Computed values

At the r²SCAN+SOC level, holes in Mg4HgS5 (R3m) shows a Seebeck coefficient at 900 K and a carrier concentration of 1e+18 cm⁻³ of 659 uV/K, a Seebeck coefficient at 900 K and a carrier concentration of 1e+19 cm⁻³ of 460 uV/K, a Seebeck coefficient at 900 K and a carrier concentration of 1e+20 cm⁻³ of 262 uV/K and a Seebeck coefficient at 900 K and a carrier concentration of 1e+21 cm⁻³ of 72 uV/K.
At the r²SCAN+SOC level, p-type carriers in high-temperature clinoenstatite (magnesium metasilicate) (C2/c) shows a Seebeck coefficient at 600 K and a carrier concentration of 1e+18 cm⁻³ of 749 uV/K, a Seebeck coefficient at 600 K and a carrier concentration of 1e+19 cm⁻³ of 550 uV/K, a Seebeck coefficient at 600 K and a carrier concentration of 1e+20 cm⁻³ of 352 uV/K and a Seebeck coefficient at 600 K and a carrier concentration of 1e+21 cm⁻³ of 158 uV/K.